Simulation summary

## tetragonal intermetallic TiPdAu (I4mm, #107), (110) biaxial strain, ε = -0.5%
DFT (r2SCAN) results
lowest q = 0 optical phonon frequency ν_opt (minus sign if imaginary): 129.8 cm-1

## WNi2 (P6/mmm)
HISS results
lowest q = 0 optical phonon frequency ν_opt (minus sign if imaginary): 46.04 cm-1

## CoPt3Al4 (R3), at 6 GPa
DFT (PBEsol) results
lowest q = 0 optical phonon frequency ν_opt (minus sign if imaginary): 104.3 cm-1

## rhombohedral potassium azide (R-3m, #166)
DFT (PBEsol) results
lowest q = 0 optical phonon frequency ν_opt (minus sign if imaginary): 127.6 cm-1
mean high-frequency relative permittivity: 2.239
mean long-wavelength refractive index: 1.496
optical birefringence (extraordinary minus ordinary): 0.386
measured: KN3 (I4/mcm): electronic permittivity = 2.3, size of the birefringence = 0.14 (at 589 nm, approximate value)

## In3AlP2Sb2 (Cm)
DFT (r2SCAN) results
lowest q = 0 optical phonon frequency ν_opt (minus sign if imaginary): 37.76 cm-1

## orthorhombic MgSiAsP (I2_12_12_1, #24)
DFT (PBEsol) results
lowest q = 0 optical phonon frequency ν_opt (minus sign if imaginary): 90.25 cm-1

## tetragonal intermetallic RuCoNiAl3 (P4mm, #99), (110) biaxial strain, ε = -2%
DFT (PBEsol) results
lowest q = 0 optical phonon frequency ν_opt (minus sign if imaginary): 136.5 cm-1

## chalcopyrite magnesium silicon arsenide, (110) biaxial strain, ε = -1%
DFT (r2SCAN) results
lowest q = 0 optical phonon frequency ν_opt (minus sign if imaginary): 84.00 cm-1
directionally averaged lattice thermal conductivity κL at room temperature: 20.56 W/(m·K)
in-plane (⊥ c) lattice thermal conductivity at room temperature: 20.68 W/(m·K)
lattice thermal conductivity in the c direction at room temperature: 20.34 W/(m·K)
isotopically pure lattice thermal conductivity κ_pure at room temperature, averaged over x, y and z: 20.81 W/(m·K)